Simulation summary

- HfMoN2 (#187): SevenNet-l3i5 (machine-learned potential) C44 123.4 GPa, polycrystalline Poisson's ratio ν (Hill average) 0.371, polycrystalline longitudinal sound velocity 6.746 km s⁻¹, polycrystalline transverse sound velocity 3.059 km s⁻¹, Debye temperature from elastic constants 461.1 K